crystal & space group & system & method & result \\
\hline
AsNaZn & P4/nmm, No. 129 & temperature: 300 K & DFT (r2SCAN) & median free path (heat carriers) 7.9 nm; median speed (heat carriers) 2.1 km/s; median lifetime (heat carriers) 4.2 ps \\
AsBaF$_7$ & P$\bar{1}$, No. 2 & temperature: 300 K & DFT (r2SCAN) & median speed (heat carriers along the worst direction) 0.99 km/s; median lifetime (heat carriers along the worst direction) 3.0 ps \\